First-principles data

α-cristobalite SiO2(101) with 4.9 single silanols per nm², band of the O-H stretch of OH bonded to Si (2 modes per cell) at the reacting site after the step O-MoOCl3* + H → O-MoOCl2* + HCl (earlier: MoOCl4 binds at O-H and loses Cl as HCl), 1.6 nm² cell | r²SCAN+rVV10 (remark: such values missed their lab check in r2SCAN+rVV10; the product may have lower forms) | intensity-weighted centroid of the harmonic frequencies: 3780 cm⁻¹ | Morse estimate of the anharmonic vibrational wave number: 3593 cm⁻¹ | harmonic wavenumber with deuterium substituted for hydrogen: 2753 cm⁻¹
fluorinated wurtzite ZnO(10-10) (F coverage 11.9 nm⁻²), surface Zn atom (bonded to O and 2 F, and to 2 F of the adsorbate; 2.7 Å below the adsorbate-free surface's top heavy atom) beside reacted F2 (split into 2 × F (on Zn)), adsorbate coverage of 0.75 per nm² | HSE06 ΔSCF on r²SCAN+rVV10 geometries (remark: its lab check passed, but had no case like this; the surface is metastable, as it has a lower form; other products may be lower) | XPS chemical shift of Zn 2p3/2 from the substrate component: 1.15 eV
a-InGaZnO (In:Ga:Zn = 10:1:1), H atom (of a hydroxyl; nearest O at 0.968 and 2.57 Å; its O has Zn at 2.02 Å (which has 4 O), In at 2.31 Å (6 O), In at 2.33 Å (6 O)) at an O vacancy holding two H (charge +2; as one H on metal and a hydroxyl; the missing O was bonded to 2 Ga and 1 Zn; nearest metals Ga at 1.8 Å, Zn at 1.9 Å, Ga at 2.8 Å, Ga at 3.2 Å and In at 3.5 Å) | HSE06 on r²SCAN geometries (remark: such values missed their lab check, which had only other elements; a learned potential made the glass) | ²H quadrupole coupling constant C_Q: 0.298 MHz | asymmetry ηQ of the quadrupole coupling tensor: 0.02
cubic lanthanum(III) oxide, Nb_La defect, Wyckoff 24d, CN = 6 (O), d_avg = 2.45 Å | HSE | nearest-neighbour distance dNN of Nb (neighbour: O), charge +2: 1.95 Å | Nb off-site displacement, q = +2: 0.01 Å | nearest-neighbour distance dNN of Nb (neighbour: O), charge +1: 1.99 Å | Nb off-site displacement, q = +1: 0.01 Å | nearest-neighbour distance dNN of Nb (neighbour: O), charge 0: 1.93 Å | Nb off-site displacement, q = 0: 0.77 Å
Ca on Ga's site with added H near the interface of Al2O3 on GaN(0001), 3.3 Å into the GaN from interface 1, the Ga face, (0001), of GaN against Al2O3 | HSE (remark: one site in one model; not checked against measurements) | H binding energy (positive if bound) relative to interstitial H 5.1 Å into GaN, Fermi level at the GaN VBM: 0.75 eV
bare β-Ga2O3(010), etch step PF3(g) → F (on 2 Ga) + PF2 (on 1 Ga and 1 O), with the surface's Ga-O parted (PF3 breaking its P-F bond), 1.37 nm² cell | HSE06-D3(BJ)//r²SCAN+rVV10 (remark: not checked against measurements; the path starts from an adduct; the saddle covers only a later part of the step; the surface is metastable, as it has a lower form) | activation energy Ea with respect to the adsorbed reactant state: 0.17 eV | transition state energy ETS referenced to the free reactants: -0.99 eV
elementary step CH₃CH(CH₃)OH* → CH₃CH(CH₂)OH* + H* on the Rh(111) surface precovered by 2.5 Me-amd nm⁻², 1.57 nm² cell, Me-amd: N,N'-dimethylacetamidinate | RPBE//rev-vdW-DF2 (remark: the reactant is unbound in this method, so this means little) | barrier height from the adsorbed reactant to the transition state: 1.28 eV
(11-21)/[1-100] symmetric tilt GB in hcp Ru, tensile test perpendicular to the GB plane at 0 K with fixed in-plane lattice parameters, 40-site bicrystal 4.7 Å wide at its narrowest, GBs 13 Å apart, E_cut = 450 eV | GGA-PBEsol (remark: not checked against measurements; usually a few % past an instability) | peak normal stress σ_max in an ab initio tensile test: 38.1 GPa
aqueous reaction of water with Si(OH)₃-NH₂ (a model cluster for silicon nitride) that breaks the Si–N bond with the help of H₂PO₄⁻, 1 M etchant, 3 more waters treated explicitly, associative channel, distinct from the lowest-lying path found | LC-ωPBE-D3(BJ)/SMD//B3LYP-D4 (remark: this method missed its lab check; ωB97M-V's Si-N barriers are far below those from measured etch rates) | Gibbs free energy of activation ΔG‡ at 25 °C for the greatest climb from the reactants or any previously reached minimum: 30.5 kJ mol⁻¹
bilayer of ZrSSe (S-Zr-Se from the bottom) sliding from AbC AbC to AbC BcA stacking, bottom-up stacking notation, uppercase anions | HSE06-D3(BJ) on r²SCAN+rVV10 geometries (remark: not checked against measurements) | change in the electrostatic potential step (top vacuum minus bottom vacuum): -50.8 mV | switchable out-of-plane polarization P_2D (half the absolute change in dipole per area): 0.225 pC/m
polar Pca2₁ phase of HfO₂ with 6.25 cat.% Y and compensating vacancies on 1.56% of O sites, polar-phase (111) in-plane lattice, ε∥ = +1%, this phase in its lowest-energy epitaxial orientation, single quasirandom Hf₃₀Y₂O₆₃ supercell | r²SCAN+rVV10 (remark: not checked against measurements) | energy difference from the polar Pca2_1 film, E − E_film(Pca2_1): 0.0 meV per formula unit
clean (110) surface of AlSb, reaction SiH4(g) → SiH3* + H* (dissociative adsorption; SiH3 goes to the Sb atom and H to the Al atom) at two bonded surface atoms (bare Al and bare Sb), in-plane supercell area 1.61 nm² | r²SCAN+rVV10 | qB(reacting Sb, TS): -1.46 e | qB(reacting Al, TS): 1.86 e | qB(reacting Si, TS): 2.40 e | qB(reacting H, TS): -0.77 e
molybdenum interstitial in amorphous Zn₂SiO₄, charge +4, Fermi level at the gap centre, ⟨lowest-energy site⟩ averaged over the simulation cells | r²SCAN+rVV10 on r²SCAN geometries (remark: not checked against measurements; a learned potential made the glass) | E_sol (ref. bulk Mo): 0.08 eV
amorphous Al3O3N, reaction Al-O + HCl → Al-Cl + H-O of one molecule with one Al-O bond, at one 1.83 Å bond picked as typical, with the attacked Al bonded to 4 O and 1 N, and the leaving O to 3 Al at angles of 114° and 129° to the bond | r²SCAN on r²SCAN+rVV10 geometries (remark: the same calculation in r2SCAN+rVV10 missed its lab check on reaction energies; a learned potential made the glass; other bonds change too; the search is unsure in glasses with a metal; the molecule falls apart with no barrier; the attacked bond doesn't fully break) | energy of reaction from the separated gas molecule and glass, negative when energetically favored: 3.25 eV
a-InGaZnO (In:Ga:Zn = 1:4:1), O atom (bonded to 1 In, 1 Ga and 2 Zn at 1.85 to 2.41 Å), sample 4, generated by quenching, no defect introduced | r²SCAN with semicore states (remark: such values missed their lab check; a learned potential made the glass) | oxygen-17 quadrupolar coupling C_Q: 3.40 MHz
second intermediate along the pathway by which HF breaks the Si–Ge bond of Si(OH)₂F-GeH₃ (a cluster representing SiGe) in water, 3 further explicit waters, etchant at 1 mol/L, associative path; at this point: with the bond broken and a new group on the center | ωB97M-V/SMD//B3LYP-D4 | net atomic charge of the silicon centre from intrinsic atomic orbitals: 2.06 e | net atomic charge of the leaving Ge from IAO population analysis: -0.31 e